Calculated properties

| Compound | Space group | experimental value | Method | Static dielectric constant |
|---|---|---|---|---|
| orthorhombic Al2O6ScY | No. 31 | - | GGA-PBEsol | 18.1 |
| tetragonal Al4SSeSi2 | No. 82 | - | GGA-PBEsol | 13.5 |
| monoclinic Mg6SSe4Te | No. 12 | - | GGA-PBEsol | 19.8 |
| CaZnPH | R-3m | - | GGA-PBEsol | 14.7 |
| trigonal ordered Mg0.5Zn0.5S | No. 156 | - | GGA-PBEsol | 8.0 |
| Al3InO4 | Amm2 | - | GGA-PBEsol | 9.5 |
| monoclinic GeN8Si3Sn2 | No. 9 | - | r²SCAN | 10.0 |
| Li2WO4 | R-3 | static permittivity 5.5 (ceramic, microwave frequency, sintered at 640 C) | GGA-PBEsol | 5.2 |